crystal; space group; system; method; remark; net spin moment [Bohr magnetons per atom]
rhombohedral FeMo₃Ta₂; R3̄m; -; DFT-PBEsol; -; 0.34
rhombohedral NiSnO₃ (nickel stannate); R3̄; (101̄1) slab, film 8.6 angstroms in thickness; DFT-r2SCAN; -; 0.40
IrNi₄; -; (100) surface slab, around 8 Å thick, {310} surface in the parent cubic setting, substitutional Fe on the outermost Ni sites; DFT-r2SCAN; -; 1.14
rhombohedral C₂V₃(0001) surface; R3̄c; film 6.8 angstroms in thickness; DFT-r2SCAN; -; 0.48
cubic InTi₃; Fm3̄m; -; v2-sregTM; -; 0.51
TaNbFe6; P4/mmm; -; DFT-PBEsol; -; 0.70
trigonal BaMnO₆W(112̄0) surface; P312; film 10.2 angstroms in thickness; TASK; -; 0.33
rhombohedral CrRbSe₂(112̄0) surface; R3̄m; film 5.7 angstroms in thickness; DFT-HSE06; -; 0.75
trigonal Ga₂Mn₂Sn(0001) surface; P3̄m1; film 14.9 angstroms in thickness; DFT-PBEsol; -; 0.99
Sr2SnRuO6; C2/m; -; SCAN; doubtful: the run may have ended in a false, metastable or unconverged electronic or spin state; 0.00
C1b MnRhSb(110) surface; -; film 4.2 angstroms in thickness; DFT-HSE06; -; 1.44
monoclinic FePd₂Pt₂; Cm; -; DFT-PBEsol; -; 0.83
tetragonal FeGa₂Ir₃; P4/mmm; -; DFT-HSE06; -; 0.75
tetragonal AgAuMn(100) surface; I4mm; film 8.3 angstroms in thickness; HSEsol; -; 1.54
GeMn₂; -; (101̄0) surface slab, around 14 Å in thickness; HSEsol; -; 2.35
Co8Cu; I4/mmm; (001) surface, 3.5 Å film; DFT-HSE06; doubtful: the cells may be in different spin or electronic states, so their differences needn't come from the stated change; 1.78